With r2SCAN0, we obtain for Sc2CaO4 (space group #62) a high-frequency dielectric constant of 3.75, a lowest optical phonon frequency ω_opt(Γ) of 110 cm^-1 and a highest Γ-point phonon frequency including LO–TO splitting of 745 cm^-1.
Calculations on Bi3AsTe6 (space group R3m) with r2SCAN yield a high-frequency dielectric constant of 29.28.
With r2SCAN, we obtain for CdCu2SiTeSe3 (space group #8) a high-frequency dielectric constant of 9.11, a lowest optical phonon frequency ω_opt(Γ) of 46 cm^-1, a highest Γ-point phonon frequency including LO–TO splitting of 405 cm^-1 and a Pekar factor 1/ε_∞ − 1/ε_0 of 0.0244.
Calculations on LaGeBO5 (space group #144) with r2SCAN yield a high-frequency dielectric constant of 3.46, a lowest optical phonon frequency ω_opt(Γ) of 89 cm^-1, a highest Γ-point phonon frequency including LO–TO splitting of 1104 cm^-1, an ω_min of the polar optical modes of 89 cm^-1 and a Δn(0) of 0.059.
With HSE06, we obtain for GaAg2BSe4 (space group #82) a high-frequency dielectric constant of 7.24, a lowest optical phonon frequency ω_opt(Γ) of 29 cm^-1 and a highest Γ-point phonon frequency including LO–TO splitting of 576 cm^-1.
With r2SCAN, we obtain for AlZn2CuS4 (space group #121) a high-frequency dielectric constant of 5.72, a lowest optical phonon frequency ω_opt(Γ) of 87 cm^-1 and a highest Γ-point phonon frequency including LO–TO splitting of 470 cm^-1.
Calculations on Ge2TeS (space group P21/m) with HSE06 yield a high-frequency dielectric constant of 21.23, a lowest optical phonon frequency ω_opt(Γ) of 42 cm^-1 and a highest Γ-point phonon frequency including LO–TO splitting of 310 cm^-1.
Calculations on SnCdAg2SeS3 (space group #8) with r2SCAN yield a high-frequency dielectric constant of 7.41.